Computed values

Task: estimate the r2SCAN result for AuTlTe₂ (gold thallium telluride) (I4̄m2) ((001) biaxial strain, ε = -0.75%).
Answer: electronic DOS in a window of about ±0.2 eV centered on the Fermi energy 0.541 states/eV per atom, mean Fermi speed 5.876 10⁵ m/s, strain energy 0.273 meV/atom and mean in-plane stress (negative in compression) -0.263 GPa

Q: What does PBE give for BaTiTe₂H₂ (Pmm2)?
A: The lattice parameter along the a axis is 3.845 angstrom, the lattice parameter b is 4.200 angstrom, the unit cell dimension c is 7.586 angstrom, the density ρ is 5.996 g cm⁻³, the nearest-neighbor distance averaged over all atoms is 2.355 angstrom and the distance from hydrogen to the closest atom in its first coordination shell is 1.808 angstrom.